crystal  case  method  remark  transition-state energy (relative to the separated reactants) [eV]  activation barrier (from the adsorbed state) [eV]  shift of the transition-state energy by the inhibitor (inhibited less uninhibited surface, each at its best site) [eV]  reaction energy (from the separated reactants to the adsorbed products) [eV]  reaction energy (from the separated reactants to the separated products) [eV]
a-HfO2 with a surface OH coverage of 6.7 per nm²  reaction O-H* + GaMe3 → O-GaMe2* + CH4 (GaMe3 = trimethylgallium) at a full inhibitor layer of aniline (bound by aniline + OH* → C6H6N* + H2O; 4.2 per nm²), lateral cell area: 1.19 nm²  optB88-vdW//r2SCAN+rVV10  not checked against measurements; one patch of a glass that a learned potential made  0.79  1.43  1.30  -1.16  -0.97